| crystal | space group | functional | bulk modulus B [GPa] |
|---|---|---|---|
| B2 Ge1 Mo4 V1 | I4/mcm, no. 140 | r2SCAN | 267 |
| Li1 O2 Ti2 | R-3m, no. 166 | r2SCAN | 141 |